Simulation summary

* PbGeS2 in P4/mmm: DFT-r2SCAN elastic modulus C$_{44}$ 24.91 GPa, polycrystalline Poisson's ratio ν (Hill average) 0.245, polycrystalline longitudinal elastic wave velocity v$_{l}$ 4.315 km s⁻¹, polycrystalline transverse sound velocity 2.507 km s⁻¹, θ$_{D}$ from elastic constants 288.9 K
* C$_{4}$H$_{6}$N$_{2}$S$_{2}$Ge in Pmmn, No. 59: r2SCAN+D3(BJ) mean atomic volume 13.1 Å^3/atom
* AgBiSb2Te4 in Fmmm: DFT-PBEsol electronic DOS in a window of about ±0.4 eV centered on the Fermi energy 0.455 states/eV per atom
* Ba$_{2}$Pt$_{2}$Pd$_{2}$P$_{3}$ in I$\bar{4}$m2, No. 119: DFT-PBEsol bulk modulus K 115 GPa
* ScRuC2 in P4/nmm: DFT-HSE06 electronic DOS in a window of about ±0.2 eV centered on the Fermi energy 0.443 states/eV per atom, isotropic shear modulus μ (Hill approximation) 51.47 GPa, polycrystalline Young's modulus (Hill) 143.1 GPa, elastic modulus C$_{11}$ 282.8 GPa, elastic modulus C$_{12}$ 173.2 GPa, elastic modulus C$_{13}$ 172.6 GPa
* C$_{2}$H$_{4}$O$_{2}$SSe in Pc, No. 7: DFT-PBEsol (remark: doubtful: it includes the strain energy of another functional's geometry) formation energy from the elements -0.29 eV atom⁻¹
* Al$_{2}$W$_{3}$ in R$\bar{3}$m, No. 166: DFT-HSE06 (remark: doubtful: it includes the strain energy of another functional's geometry) formation energy from the elements 0.02 eV atom⁻¹
* TaNb$_{11}$ in Immm, No. 71, ε$_{biax}$ = +0.5% in the (010) plane: DFT-r2SCAN lattice parameter a 4.685 angstrom, lattice parameter b 9.313 angstrom, c-axis lattice parameter 9.920 angstrom, calculated density 9.231 g cm⁻³, nearest-neighbor distance averaged over all atoms 2.844 angstrom, minimum distance from Nb to its nearest neighbors 2.836 angstrom
* ZrTaVMoS$_{8}$ in Pmm2, No. 25: HSE12s largest on-site spin moment 1.139 Bohr magnetons
* Cd2Hg6S5Te3 in P3m1: Stillinger-Weber (force field) elastic modulus C$_{44}$ 19.09 GPa, polycrystalline Poisson's ratio ν (Hill average) 0.337, polycrystalline longitudinal elastic wave velocity v$_{l}$ 3.295 km s⁻¹, polycrystalline transverse sound velocity 1.633 km s⁻¹, θ$_{D}$ from elastic constants 179.8 K
* MnFe$_{4}$Co$_{2}$Ni in I4/mmm, No. 139: MACE-MPA-0 (machine-learned potential) mean atomic volume 11.5 Å^3/atom
* LaLiIn in P6$_{3}$/mmc, No. 194: OFR2 calculated bandgap energy 0.00 eV